Computed values

r²SCAN run on amorphous InZnO_x (In/Zn = 2/1), H atom (of a hydroxyl; nearest O at 0.973 and 2.04 Å; its O has Zn at 1.96 Å (which has 4 O), Zn at 1.97 Å (4 O), In at 2.46 Å (5 O)) at interstitial H (charge -1; as a hydroxyl; nearest metals Zn at 2.3 Å, Zn at 2.4 Å, Zn at 2.7 Å, In at 2.7 Å and In at 3.0 Å) (remark: such values missed their lab check, which had only other elements; a learned potential made the glass; it may ionize in a larger cell; metals trap two of the electrons, and in HSE06 such forms are almost never as stable as charge +1) finished: ²H quadrupole coupling C_Q (eQV_zz/h) = 0.268 MHz, η (EFG) = 0.06
LAK on r2SCAN geometries run on amorphous InGaO_x (In/Ga = 1/2), H atom (neighbours Ga at 1.79 Å (which has 3 O), In at 1.94 Å (5 O); nearest O at 2.59 and 2.61 Å) at an O vacancy holding one H (charge -1; as H on metal; the missing O was bonded to 2 Ga; nearest metals Ga at 1.4 Å, Ga at 1.7 Å, Ga at 2.6 Å, In at 2.9 Å and In at 3.5 Å) (remark: such values missed their lab check, which had only other elements; a learned potential made the glass; metals trap two of the electrons, and in HSE06 such forms are almost never as stable as charge +1) finished: ²H quadrupole coupling C_Q (eQV_zz/h) = 0.048 MHz, η (EFG) = 0.45
LAK on r2SCAN geometries run on low-density amorphous InGaZnO4 (4.75 g/cm³), H atom (of a hydroxyl; nearest O at 0.967 and 2.42 Å; its O has Ga at 1.88 Å (which has 4 O), In at 2.14 Å (4 O)) at two interstitial H from a split H2 (charge 0; as one H on metal and a hydroxyl; the metals nearest to either H are Zn at 1.9 Å, In at 1.9 Å, Ga at 2.4 Å, In at 2.5 Å and Zn at 3.2 Å) (remark: such values missed their lab check, which had only other elements; a learned potential made the glass) finished: ²H quadrupole coupling C_Q (eQV_zz/h) = 0.297 MHz, η (EFG) = 0.10
r²SCAN run on amorphous InZnO_x (In/Zn = 1/1), H atom (neighbours Zn at 1.58 Å (which has 2 O), In at 2.15 Å (5 O), In at 2.42 Å (4 O); nearest O at 2.51 and 2.52 Å) at an O vacancy with one H 2.0 Å away (charge -1; as H on metal; the missing O was bonded to 1 In and 3 Zn; the metals nearest to the vacant site are In at 1.6 Å, Zn at 1.9 Å, Zn at 2.1 Å, Zn at 2.6 Å and Zn at 3.3 Å) (remark: such values missed their lab check, which had only other elements; a learned potential made the glass; it may ionize in a larger cell; metals trap two of the electrons, and in HSE06 such forms are almost never as stable as charge +1) finished: ²H quadrupole coupling C_Q (eQV_zz/h) = 0.071 MHz, η (EFG) = 0.11
LAK on r2SCAN geometries run on amorphous phase of In-Ga-Zn-O with 2:3:1 cation stoichiometry, H atom (neighbours In at 1.79 Å (which has 4 O), In at 2.06 Å (5 O); nearest O at 2.47 and 2.64 Å) at interstitial H (charge -1; as H on metal; nearest metals In at 1.8 Å, In at 2.1 Å, Ga at 2.7 Å, Ga at 2.8 Å and In at 3.2 Å) (remark: such values missed their lab check, which had only other elements; a learned potential made the glass; the structure isn't a minimum in HSE06; usually not the lowest form at this charge; includes a lasting rearrangement of the glass) finished: ²H quadrupole coupling C_Q (eQV_zz/h) = 0.058 MHz, η (EFG) = 0.32
r²SCAN run on amorphous In-Ga-Zn oxide (In:Ga:Zn = 2:1:3), H atom (of a hydroxyl; nearest O at 0.984 and 1.91 Å; its O has Zn at 2.10 Å (which has 4 O), In at 2.24 Å (6 O), In at 2.30 Å (6 O)) at interstitial H (charge +1; as a hydroxyl; nearest metals Zn at 2.4 Å, Zn at 2.4 Å, In at 2.5 Å, In at 2.6 Å and In at 2.7 Å) (remark: such values missed their lab check, which had only other elements; a learned potential made the glass) finished: ²H quadrupole coupling C_Q (eQV_zz/h) = 0.239 MHz, η (EFG) = 0.07
r²SCAN run on amorphous phase of In-Ga-Zn-O with 1:1:4 cation stoichiometry, H atom (neighbours Zn at 1.65 Å (which has 3 O), Zn at 1.66 Å (3 O); nearest O at 2.94 and 2.99 Å) at an O vacancy holding one H (charge +1; as H on metal; the missing O was bonded to 1 In and 2 Zn; nearest metals Zn at 1.7 Å, Zn at 1.7 Å, Zn at 2.8 Å, In at 3.0 Å and In at 3.3 Å) (remark: such values missed their lab check, which had only other elements; a learned potential made the glass; includes a lasting rearrangement of the glass) finished: ²H quadrupole coupling C_Q (eQV_zz/h) = -0.046 MHz, η (EFG) = 0.88
HSE06 on r2SCAN geometries run on amorphous phase of In-Ga-Zn-O with 5:1:6 cation stoichiometry, H atom (of a hydroxyl; nearest O at 0.967 and 2.63 Å; its O has Zn at 2.04 Å (which has 4 O), Ga at 2.15 Å (5 O), In at 2.31 Å (5 O)) at interstitial H (charge -1; as a hydroxyl; nearest metals Zn at 2.5 Å, Zn at 2.6 Å, Ga at 2.7 Å, In at 2.7 Å and In at 2.8 Å) (remark: such values missed their lab check, which had only other elements; a learned potential made the glass; it may ionize in a larger cell; metals trap two of the electrons, and in HSE06 such forms are almost never as stable as charge +1; includes a lasting rearrangement of the glass) finished: ²H quadrupole coupling C_Q (eQV_zz/h) = 0.298 MHz, η (EFG) = 0.03
HSE06 on r2SCAN geometries run on amorphous In2O3, H atom (neighbours In at 1.85 Å (which has 5 O), In at 2.02 Å (5 O); nearest O at 2.58 and 2.62 Å) at an O vacancy holding one H (charge +1; as H on metal; the missing O was bonded to 4 In; nearest metals In at 2.3 Å, In at 2.4 Å, In at 2.5 Å, In at 2.5 Å and In at 3.0 Å) (remark: such values missed their lab check, which had only other elements; a learned potential made the glass) finished: ²H quadrupole coupling C_Q (eQV_zz/h) = 0.064 MHz, η (EFG) = 0.11
LAK on r2SCAN geometries run on amorphous In-Ga-Zn oxide (In:Ga:Zn = 10:1:1), H atom (of a hydroxyl; nearest O at 0.969 and 2.59 Å; its O has Zn at 2.09 Å (which has 5 O), In at 2.20 Å (6 O), In at 2.29 Å (5 O)) at interstitial H (charge -1; as a hydroxyl; nearest metals Zn at 2.5 Å, In at 2.6 Å, In at 2.8 Å, In at 2.9 Å and In at 3.3 Å) (remark: such values missed their lab check, which had only other elements; a learned potential made the glass; it may ionize in a larger cell; metals trap two of the electrons, and in HSE06 such forms are almost never as stable as charge +1) finished: ²H quadrupole coupling C_Q (eQV_zz/h) = 0.292 MHz, η (EFG) = 0.03
LAK on r2SCAN geometries run on amorphous InGaO_x (In/Ga = 2/1), H atom (neighbours In at 1.73 Å (which has 4 O); nearest O at 2.26 and 2.67 Å; H at 1.287 Å) at two interstitial H from a split H2 (charge 0; as one H on metal and a hydroxyl; the metals nearest to either H are In at 1.7 Å, Ga at 2.5 Å, In at 2.7 Å, In at 2.8 Å and In at 3.0 Å) (remark: such values missed their lab check, which had only other elements; a learned potential made the glass) finished: ²H quadrupole coupling C_Q (eQV_zz/h) = 0.072 MHz, η (EFG) = 0.22
LAK on r2SCAN geometries run on amorphous phase of In-Ga-Zn-O with 1:3:2 cation stoichiometry, H atom (neighbours Zn at 1.56 Å (which has 3 O), Ga at 1.92 Å (4 O); nearest O at 2.34 and 2.48 Å) at interstitial H (charge -1; as H on metal; nearest metals Zn at 1.6 Å, Ga at 1.9 Å, Ga at 2.7 Å, Zn at 2.7 Å and Zn at 3.6 Å) (remark: such values missed their lab check, which had only other elements; a learned potential made the glass; usually not the lowest form at this charge) finished: ²H quadrupole coupling C_Q (eQV_zz/h) = 0.069 MHz, η (EFG) = 0.33
HSE06 on r2SCAN geometries run on amorphous Ga-Zn oxide (Ga:Zn = 1:1), H atom (neighbours Ga at 1.61 Å (which has 3 O), Zn at 1.82 Å (3 O); nearest O at 2.80 and 2.80 Å) at an O vacancy holding two H (charge 0; as two H on metals; the missing O was bonded to 1 Ga and 2 Zn; nearest metals Ga at 1.8 Å, Zn at 2.0 Å, Zn at 2.1 Å, Zn at 2.8 Å and Zn at 3.7 Å) (remark: such values missed their lab check, which had only other elements; a learned potential made the glass) finished: ²H quadrupole coupling C_Q (eQV_zz/h) = 0.083 MHz, η (EFG) = 0.21
r²SCAN run on amorphous InZnO_x (In/Zn = 5/1), H atom (neighbours In at 1.88 Å (which has 5 O), In at 1.94 Å (4 O); nearest O at 2.64 and 2.65 Å) at an O vacancy holding one H (charge +1; as H on metal; the missing O was bonded to 3 In; nearest metals In at 1.9 Å, In at 2.0 Å, In at 2.1 Å, Zn at 3.5 Å and In at 3.5 Å) (remark: such values missed their lab check, which had only other elements; a learned potential made the glass) finished: ²H quadrupole coupling C_Q (eQV_zz/h) = 0.057 MHz, η (EFG) = 0.07
HSE06 on r2SCAN geometries run on amorphous phase of In-Ga-Zn-O with 3:2:1 cation stoichiometry, H atom (of a hydroxyl; nearest O at 0.981 and 1.98 Å; its O has In at 2.26 Å (which has 6 O), In at 2.28 Å (7 O), In at 2.39 Å (6 O), In at 2.54 Å (6 O)) at interstitial H (charge +1; as a hydroxyl; nearest metals In at 2.6 Å, In at 2.7 Å, In at 2.7 Å, Ga at 2.8 Å and In at 3.0 Å) (remark: such values missed their lab check, which had only other elements; a learned potential made the glass) finished: ²H quadrupole coupling C_Q (eQV_zz/h) = 0.253 MHz, η (EFG) = 0.06
LAK on r2SCAN geometries run on amorphous phase of In-Ga-Zn-O with 1:2:1 cation stoichiometry, H atom (of a hydroxyl; nearest O at 0.968 and 2.55 Å; its O has In at 2.26 Å (which has 6 O), Zn at 2.34 Å (5 O), Zn at 2.42 Å (5 O), In at 2.64 Å (6 O)) at interstitial H (charge -1; as a hydroxyl; nearest metals In at 2.5 Å, Zn at 2.6 Å, In at 2.7 Å, In at 2.7 Å and Zn at 2.8 Å) (remark: such values missed their lab check, which had only other elements; a learned potential made the glass; it may ionize in a larger cell; metals trap two of the electrons, and in HSE06 such forms are almost never as stable as charge +1; includes a lasting rearrangement of the glass) finished: ²H quadrupole coupling C_Q (eQV_zz/h) = 0.295 MHz, η (EFG) = 0.04
r²SCAN run on amorphous Ga2O3, H atom (neighbours Ga at 1.55 Å (which has 3 O), Ga at 1.93 Å (4 O); nearest O at 2.42 and 2.47 Å) at an O vacancy with one H 2.9 Å away (charge -1; as H on metal; the missing O was bonded to 3 Ga; the metals nearest to the vacant site are Ga at 1.3 Å, Ga at 1.6 Å, Ga at 2.6 Å, Ga at 3.5 Å and Ga at 3.5 Å) (remark: such values missed their lab check, which had only other elements; a learned potential made the glass; metals trap two of the electrons) finished: ²H quadrupole coupling C_Q (eQV_zz/h) = 0.101 MHz, η (EFG) = 0.03
LAK on r2SCAN geometries run on amorphous InZnO_x (In/Zn = 1/3), H atom (neighbours Zn at 1.69 Å (which has 3 O), Zn at 1.81 Å (4 O); nearest O at 2.52 and 2.56 Å) at an O vacancy holding two H (charge 0; as two H on metals; the missing O was bonded to 1 In and 3 Zn; nearest metals In at 2.0 Å, Zn at 2.1 Å, Zn at 2.1 Å, Zn at 2.3 Å and In at 3.3 Å) (remark: such values missed their lab check, which had only other elements; a learned potential made the glass; the sign means little, as η is near 1) finished: ²H quadrupole coupling C_Q (eQV_zz/h) = -0.031 MHz, η (EFG) = 0.96
HSE06 on r2SCAN geometries run on amorphous phase of In-Ga-Zn-O with 1:1:2 cation stoichiometry, H atom (neighbours Ga at 1.55 Å (which has 3 O), In at 2.09 Å (3 O); nearest O at 2.81 and 2.84 Å) at an O vacancy holding one H (charge -1; as H on metal; the missing O was bonded to 1 In, 1 Ga and 1 Zn; nearest metals Ga at 1.7 Å, In at 2.2 Å, Zn at 2.4 Å, Zn at 3.1 Å and Zn at 3.2 Å) (remark: such values missed their lab check, which had only other elements; a learned potential made the glass; it may ionize in a larger cell; metals trap two of the electrons, and in HSE06 such forms are almost never as stable as charge +1) finished: ²H quadrupole coupling C_Q (eQV_zz/h) = 0.096 MHz, η (EFG) = 0.04
HSE06 on r2SCAN geometries run on amorphous phase of In-Ga-Zn-O with 2:1:2 cation stoichiometry, H atom (of a hydroxyl; nearest O at 0.978 and 2.03 Å; its O has Zn at 1.98 Å (which has 4 O), In at 2.31 Å (5 O), In at 2.49 Å (5 O)) at interstitial H (charge -1; as a hydroxyl; nearest metals Zn at 2.4 Å, In at 2.5 Å, Zn at 2.7 Å, In at 2.9 Å and In at 3.0 Å) (remark: such values missed their lab check, which had only other elements; a learned potential made the glass; it may ionize in a larger cell; metals trap two of the electrons, and in HSE06 such forms are almost never as stable as charge +1) finished: ²H quadrupole coupling C_Q (eQV_zz/h) = 0.266 MHz, η (EFG) = 0.01
r²SCAN run on amorphous GaZnO_x (Ga/Zn = 1/5), H atom (of a hydroxyl; nearest O at 0.995 and 1.71 Å; its O has Ga at 1.89 Å (which has 4 O), Zn at 2.10 Å (3 O), Zn at 2.44 Å (5 O)) at an O vacancy holding two H (charge +2; as one H on metal and a hydroxyl; the missing O was bonded to 4 Zn; nearest metals Zn at 1.9 Å, Zn at 2.0 Å, Zn at 2.4 Å, Zn at 2.7 Å and Zn at 3.5 Å) (remark: such values missed their lab check, which had only other elements; a learned potential made the glass) finished: ²H quadrupole coupling C_Q (eQV_zz/h) = 0.201 MHz, η (EFG) = 0.04
r²SCAN run on amorphous GaZnO_x (Ga/Zn = 5/1), H atom (of a hydroxyl; nearest O at 0.966 and 1.94 Å; its O has Ga at 1.96 Å (which has 4 O), Ga at 2.04 Å (5 O)) at interstitial H (charge -1; as a hydroxyl; nearest metals Ga at 2.5 Å, Zn at 2.5 Å, Ga at 2.6 Å, Ga at 2.7 Å and Ga at 2.9 Å) (remark: such values missed their lab check, which had only other elements; a learned potential made the glass; metals trap two of the electrons) finished: ²H quadrupole coupling C_Q (eQV_zz/h) = 0.285 MHz, η (EFG) = 0.07
HSE06 on r2SCAN geometries run on amorphous phase of In-Ga-Zn-O with 1:4:1 cation stoichiometry, H atom (neighbours Ga at 1.58 Å (which has 4 O), Ga at 1.92 Å (5 O); nearest O at 2.30 and 2.50 Å) at an O vacancy holding one H (charge -1; as H on metal; the missing O was bonded to 2 Ga; nearest metals Ga at 1.9 Å, Ga at 2.3 Å, Zn at 2.6 Å, Ga at 2.9 Å and Zn at 3.0 Å) (remark: such values missed their lab check, which had only other elements; a learned potential made the glass; metals trap two of the electrons, and in HSE06 such forms are almost never as stable as charge +1) finished: ²H quadrupole coupling C_Q (eQV_zz/h) = 0.090 MHz, η (EFG) = 0.15
HSE06 on r2SCAN geometries run on amorphous phase of In-Ga-Zn-O with 1:3:6 cation stoichiometry, H atom (of a hydroxyl; nearest O at 0.983 and 1.85 Å; its O has Zn at 1.98 Å (which has 4 O), Zn at 2.15 Å (5 O), In at 2.33 Å (6 O)) at interstitial H (charge +1; as a hydroxyl; nearest metals Zn at 2.4 Å, Zn at 2.4 Å, Zn at 2.5 Å, In at 2.8 Å and Ga at 2.8 Å) (remark: such values missed their lab check, which had only other elements; a learned potential made the glass; includes a lasting rearrangement of the glass) finished: ²H quadrupole coupling C_Q (eQV_zz/h) = 0.239 MHz, η (EFG) = 0.05
LAK on r2SCAN geometries run on amorphous GaZnO_x (Ga/Zn = 1/2), H atom (of a hydroxyl; nearest O at 0.979 and 1.89 Å; its O has Zn at 2.04 Å (which has 4 O), Zn at 2.05 Å (4 O), Zn at 2.12 Å (4 O)) at interstitial H (charge +1; as a hydroxyl; nearest metals Zn at 2.3 Å, Zn at 2.4 Å, Ga at 2.5 Å, Zn at 2.5 Å and Zn at 2.5 Å) (remark: such values missed their lab check, which had only other elements; a learned potential made the glass) finished: ²H quadrupole coupling C_Q (eQV_zz/h) = 0.249 MHz, η (EFG) = 0.08
r²SCAN run on amorphous InZnO_x (In/Zn = 1/2), H atom (of a hydroxyl; nearest O at 0.971 and 2.17 Å; its O has Zn at 2.05 Å (which has 4 O), Zn at 2.12 Å (4 O), In at 2.25 Å (6 O)) at interstitial H (charge +1; as a hydroxyl; nearest metals Zn at 2.4 Å, Zn at 2.5 Å, In at 2.7 Å, In at 2.7 Å and Zn at 3.0 Å) (remark: such values missed their lab check, which had only other elements; a learned potential made the glass) finished: ²H quadrupole coupling C_Q (eQV_zz/h) = 0.286 MHz, η (EFG) = 0.04
r²SCAN run on amorphous In-Ga-Zn oxide (In:Ga:Zn = 3:1:2), H atom (neighbours Zn at 1.64 Å (which has 3 O), Zn at 1.79 Å (4 O); nearest O at 2.77 and 2.79 Å) at interstitial H (charge -1; as H on metal; nearest metals Zn at 1.6 Å, Zn at 1.8 Å, Zn at 3.0 Å, Zn at 3.6 Å and Ga at 3.7 Å) (remark: such values missed their lab check, which had only other elements; a learned potential made the glass; usually not the lowest form at this charge; includes a lasting rearrangement of the glass) finished: ²H quadrupole coupling C_Q (eQV_zz/h) = 0.061 MHz, η (EFG) = 0.29
HSE06 on r2SCAN geometries run on amorphous InGaO_x (In/Ga = 1/5), H atom (of a hydroxyl; nearest O at 0.971 and 2.02 Å; its O has Ga at 1.88 Å (which has 5 O), Ga at 1.88 Å (4 O)) at interstitial H (charge +1; as a hydroxyl; nearest metals Ga at 2.4 Å, Ga at 2.5 Å, Ga at 2.7 Å, Ga at 2.7 Å and In at 3.5 Å) (remark: such values missed their lab check, which had only other elements; a learned potential made the glass; includes a lasting rearrangement of the glass) finished: ²H quadrupole coupling C_Q (eQV_zz/h) = 0.276 MHz, η (EFG) = 0.07